zinc-blende BP (F-43m), W on B's site, neutral, 1 unpaired electron | DFT-r2SCAN (remark: rough, as its electronic state depends on the k-points) | W-P bond length (4 nearest P atoms): 2.24 Å